Calculated properties

Q: What does WC give for Sc2HfGa in P4/mmm (remark: doubtful)?
A: The mean Fermi speed is 2.737 10⁵ m/s.

Task: estimate the HSE06 hybrid DFT result for Cu1 La1 Ni1 Y1 in Amm2 (remark: doubtful).
Answer: mean Fermi speed 3.851 10⁵ m/s

Task: estimate the WC result for L12-ordered AgCu3 (remark: doubtful).
Answer: mean Fermi speed 8.428 10⁵ m/s

Q: What does DFT (PBEsol) give for CsPrS2 in R-3m?
A: The mean Fermi speed is 0.463 10⁵ m/s, the spin polarization ratio near the Fermi energy is 100 % and the highest spin magnetic moment among all atomic sites is 1.983 μ_B.

Q: What does HSE06 hybrid DFT give for In1 Mg2 N1 in R-3m (remark: doubtful)?
A: The mean Fermi speed is 8.042 10⁵ m/s.

Q: What does HSE06 hybrid DFT give for Ag1 Bi1 Sn1 in I4mm (remark: doubtful)?
A: The mean Fermi speed is 10.36 10⁵ m/s.

Q: What does DFT (PBEsol) give for TiPtNiZn in I-4m2?
A: The mean Fermi speed is 1.542 10⁵ m/s, the VRH shear modulus G is 66.38 GPa, the Young's modulus (Voigt–Reuss–Hill average) is 179.1 GPa, the C11 is 227.9 GPa, the C12 is 185.5 GPa and the C13 is 167.9 GPa.

Q: What does mBEEF give for Al1 Zn3 in P4/mmm (remark: doubtful)?
A: The mean Fermi speed is 12.16 10⁵ m/s.

Q: What does DFT (PBEsol) give for Ag1 Ga1 Zn2 in P4/mmm (remark: doubtful)?
A: The mean Fermi speed is 10.28 10⁵ m/s.

Task: estimate the HSE06 hybrid DFT result for Al1 In1 Sc1 Y1 in F-43m (remark: doubtful).
Answer: mean Fermi speed 3.978 10⁵ m/s

Q: What does MS-B86bl give for Np in P4/nmm (remark: doubtful)?
A: The mean Fermi speed is 2.127 10⁵ m/s.

Task: estimate the HSE06 hybrid DFT result for Cu1 Sr1 in R-3m (remark: doubtful).
Answer: mean Fermi speed 5.398 10⁵ m/s

Q: What does BEEF-vdW give for Ag1 Ir1 La2 in R-3m?
A: The mean Fermi speed is 3.805 10⁵ m/s.

Q: What does HSE06 hybrid DFT give for WCoNi2 in I4/mmm?
A: The mean Fermi speed is 4.526 10⁵ m/s.

Q: What does HSE06 hybrid DFT give for IrRh in Pmmn (remark: doubtful)?
A: The mean Fermi speed is 5.903 10⁵ m/s.

Q: What does HSE06 hybrid DFT give for As1 Pd2 Te1 in P-6m2 (remark: doubtful)?
A: The mean Fermi speed is 6.891 10⁵ m/s.